First-principles data

1. 2H-indium monoarsenide: DFT-PBEsol mean distance to the nearest neighbour 2.635 Å, lattice constant a 4.298 Å, lattice constant c 7.063 Å, mean distance from the In site to its 4 nearest neighbours 2.637 Å; vs expt.: a = 4.274 Å (wurtzite)
2. lead(II) titanate (PbTiO₃) (space group Amm2), cell parameters taken from BaTiO₃: DFT-PBEsol mean distance to the nearest neighbour 1.985 Å, mean distance from the Pb site to its 12 nearest neighbours 2.854 Å
3. WHfSe₄, 2D form: DFT-PBE mean distance to the nearest neighbour 2.592 Å, height between the outermost atoms 3.469 Å, lattice constant a 3.462 Å, lattice constant b 6.100 Å, mean distance from the Hf site to its 6 nearest neighbours 2.675 Å
4. GeSnI₄, 2D form, biaxially strained in plane by +0.75%: DFT-PBE mean distance to the nearest neighbour 3.083 Å, height between the outermost atoms 3.618 Å, shortest distance from Ge to its first shell of neighbours 3.054 Å, longest distance from Ge to its first shell of neighbours 3.065 Å
5. HfZrN₂ (space group R-3m), biaxially strained by -2.25% in the (0001) plane, cell otherwise fixed: DFT-PBEsol mean distance to the nearest neighbour 2.213 Å, shortest distance from N to its first shell of neighbours 2.197 Å, longest distance from N to its first shell of neighbours 2.260 Å
6. LaCuSTe (space group P21/c), +1.5% biaxial strain in the (010) plane, other dimensions held: DFT-r2SCAN mean distance to the nearest neighbour 2.548 Å, shortest distance from La to its first shell of neighbours 2.899 Å, longest distance from La to its first shell of neighbours 3.723 Å
7. EuGe2-type calcium disilicide (space group P-3m1), biaxially strained by -2.25% in the (11-20) plane, cell otherwise fixed: DFT-PBEsol mean distance to the nearest neighbour 2.537 Å, shortest distance from Si to its first shell of neighbours 2.343 Å, longest distance from Si to its first shell of neighbours 2.362 Å
8. MoSSe (space group P-6m2), -1.5% axial strain along [11-20] at fixed cross-section: PBE+D3(BJ) mean distance to the nearest neighbour 2.455 Å, shortest distance from S to its first shell of neighbours 2.404 Å, longest distance from S to its first shell of neighbours 2.414 Å